Simulation summary

RuNiMoW (No. 47) by r2SCAN meta-GGA => colour parameter L* 83, a* 0.00, CIE b* -2, metric chroma C*_ab 2